amorphous HfO2 with 6.7 OH per nm², reaction O-H* + HfI4 → O-HfI3* + HI at a full inhibitor layer of aniline (bound by aniline + OH* → C6H6N* + H2O; 4.2 per nm²), 1.19 nm² cell / optB88-vdW//r2SCAN+rVV10 (remark: not checked against measurements; one patch of a glass that a learned potential made; other bonds change too) / reaction energy to the adsorbed products, relative to the separated reactants 0.87 eV / ΔEr for non-interacting reactants going to non-interacting products 0.11 eV
BN (space group F-43m), Ti on B's site / HSE06 hybrid DFT (remark: this method missed its lab check) / highest stable charge q 1 e / lowest stable charge state -1 e
sapphire (alumina), F–C complex (F(O)–C(Al)), charge +2, C1 symmetry, local vibrational mode: the 2nd highest of 3 / HSE06 at r2SCAN's lattice (remark: its lab check passed, but had no case like this) / ω_harm 1430 cm-1
gas-phase reaction Te(tBu)Cl → TeCl + tBu / PBE0-D3(BJ) (remark: spin-orbit coupling is treated only roughly) / bond dissociation enthalpy at 298 K 193.1 kJ/mol / entropy of reaction at 298 K and 1 bar 178 J/(mol K)
R3m phase of InGaZnO4 with aluminum impurities occupying 6.25% of the zinc lattice sites (7.7×10²⁰ per cm³), crystal with Ga and Zn in separate layers, periodic array of neutral dopants, at the undoped r2SCAN lattice, no spin-orbit coupling / r2SCAN meta-GGA (remark: the same calculation in HSE06 missed its lab check) / Fermi level with the valence band maximum set to zero 2.773 eV / blue shift of the absorption edge 1.032 eV / m*_opt (electrons) 0.392 m_0 / unscreened plasma frequency 1.64 eV
Hf0.5Zr0.5O2:Al,Y (antipolar Pbca, Al = 3.12% of cations, Y = 3.12% of cations, compensating V_O = 1.56% of O sites), stress-free, one quasi-random Hf15Zr15AlYO63 cell / r2SCAN+rVV10 (remark: not checked against measurements) / ΔE relative to the polar Pca2_1 phase -16.7 meV per formula unit
Al3Li (space group #221), chemical (antisite) disorder, long-range order parameter 0.00, where 1 is ordered and 0 random, atoms at rest, averaged over directions / r2SCAN + Kubo-Greenwood on PBEsol geometries (remark: not checked against measurements) / electrical resistivity in the T → 0 limit 28.1 μΩ cm
displacement of H2O from [BiF4(H2O)]⁻ by F⁻ to form [BiF5]²⁻ in water / ωB97M-V/SMD//B3LYP-D4 with 12 explicit outer waters (remark: this method missed its lab check; the method's mean absolute error on like measurements is 1.8 log units) / log10 of the association constant at 25 °C 0.1 / ΔG°_rxn(25 °C) -0.8 kJ/mol
aqueous cleavage of the Si-N bond of Si(NH2)2-NH in the ring Si(NH2)2NH(SiH2NH)2 (a cluster model of silicon nitride) by water, 3 further explicit waters, in pure water, associative path / r2SCAN-D4/SMD//B3LYP-D4 (remark: this method missed its lab check) / free energy of the pre-reaction complex with respect to the isolated reactants at 25 °C 6.7 kJ/mol / G(TS1) − G(separated reactants) for Si–O formation at 25 °C 67.1 kJ/mol / relative Gibbs energy of intermediate 1 (adduct, 25 °C, separated reactants = 0) -5.1 kJ/mol / Gibbs free energy change from the isolated reactants to the second transition state (hydrogen transfer) at 25 °C 18.7 kJ/mol / relative Gibbs energy of the adduct INT2 (25 °C, separated reactants as zero) 21.0 kJ/mol / Gibbs free energy of the product complex relative to the separated reactants at 25 °C -53.4 kJ/mol
clean Cu(111), reaction HfI4 → HfI3* + I* at a full inhibitor layer of acetylacetone (enol) (bound by Hacac → C5H7O2* + ½ H2; 2.7 per nm²), 1.48 nm² cell / r2SCAN+rVV10 (remark: not checked against measurements; from a constrained structure, not a true saddle; the inhibitors move aside, over an unknown barrier; the top may be a constrained point on the way into the layer) / apparent barrier (transition state vs. separated reactants) -0.34 eV / change in transition-state energy on inhibition, inhibited minus uninhibited, most favourable site on each surface 2.29 eV
diamond cubic silicon, F–C complex (F(i)–C(i)), charge -1 / r2SCAN meta-GGA (remark: such values missed their lab check; one k-point can split like atoms by about 0.3 eV; the frozen core may make Si's shifts 10 to 20% too large) / initial-state chemical shift of the silicon 2p binding energy for one atom 1.0 Å from the centre of the defect, referenced to the perfect lattice -0.12 eV / initial-state chemical shift of the silicon 2p binding energy for one atom 1.9 Å from the centre of the defect, referenced to the perfect lattice -0.38 eV / silicon 2p initial-state chemical shift in binding energy, referenced to the perfect lattice and averaged over the 2 atoms in the lower-valued of 2 distinct sets lying 2.8 Å from the centre of the defect -0.61 eV / initial-state ΔEB(Si 2p) w.r.t. perfect crystal (one atom at r = 2.8 Å from defect center, higher-valued of 2 site types at this r) -0.16 eV / initial-state chemical shift of the silicon 2p binding energy for one atom 3.0 Å from the centre of the defect, referenced to the perfect lattice -0.24 eV / silicon 2p initial-state chemical shift in binding energy, referenced to the perfect lattice and averaged over the 2 atoms in the lower-valued of 2 distinct sets lying 3.6 Å from the centre of the defect -0.51 eV
Re_Hf point defect in suspended monolayer 1T-HfS2 / HSE06 hybrid DFT (remark: a charge is only barely stable) / lowest-energy charge state for a mid-gap Fermi level 0.00 e / highest accessible stable charge state q 1 e / most negative stable charge state -1 e
H3PO4-induced Si–Si bond scission in the silicon model cluster Si(OH)3–SiH3 in the aqueous phase, 3 further explicit waters, etchant at 1 mol/L, associative path / r2SCAN-D4/SMD//B3LYP-D4 (remark: this method missed its lab check) / free energy of the pre-reaction complex with respect to the isolated reactants at 25 °C 11.1 kJ/mol / free energy ΔG of the reaction intermediate referenced to infinitely separated reactants (adduct, 25 °C) 49.6 kJ/mol / G(TS2) − G(separated reactants) for Si–Si breaking with 3 H transfers at 25 °C 91.7 kJ/mol / Gibbs free energy of the product complex relative to the separated reactants at 25 °C -95.0 kJ/mol
an N dangling bond (backed by three Ga) near the interface of SiO2 on GaN(1-100), 0.7 Å into the GaN from interface 2, total charge 0, reaction: N• + H2 → N-H + H / r2SCAN + transition-state theory with a kT/h prefactor (remark: one path at one site in one model; not checked against measurements) / log10(kf/s⁻¹) with zero-point energy correction at 125 °C 10.6 / log10(kf/s⁻¹) with zero-point energy correction at 400 °C 11.8 / log10 kr (s⁻¹, ZPE-corrected, T = 125 °C) 7.1 / log10 kr (s⁻¹, ZPE-corrected, T = 400 °C) 9.7
Al(CH3)3 adsorbed on Al-terminated RuAl(100) precovered with 1.2 (EtCp) per nm², 1.61 nm² cell / r2SCAN+rVV10//rev-vdW-DF2 (remark: the same calculation in rev-vdW-DF2 missed its lab check on clean surfaces; the search may have missed a lower arrangement of the layer; the clean surface's cell may differ in width) / change in adsorbate binding energy from the clean surface (positive = weakened, negative = strengthened) 0.25 eV
WSi2 (tungsten disilicide) (space group #139), Na diffusing interstitially / RPBE on r2SCAN geometries (remark: not checked against measurements) / migration barrier within the (001) plane 2.07 eV / upper-bound activation energy for migration in three dimensions 3.31 eV